DFT results

Crystal & Symmetry & System & Method & Workfunction [eV] \\
\hline
CoNiPt & Ama2 & (100) surface & r2SCAN meta-GGA & 5.20 \\